| Compound | Space group | Case | Method | Computed band gap [eV] |
|---|---|---|---|---|
| CdVO3 | I4/mcm | - | GGA-PBEsol | 0.00 |
| HfCdCu<sub>2</sub>Se<sub>4</sub> | I-42m, no. 121 | +0.5% strain applied along the [001] axis | GGA-PBEsol | 0.95 |